Calculated properties

We ran PET-OMat-S (machine-learned potential) on Ta2Ti3CN4 in P-6m2 and found that its E_form is -1.20 eV per atom.